At the HSE03 level, cubic MoV (space group Fd-3m) shows a calculated E<sub>gap</sub> of 0.00 eV. At the MS0 level, triclinic Sb<sub>2</sub>AsBi<sub>9</sub> (space group P1) shows a calculated E<sub>gap</sub> of 0.00 eV.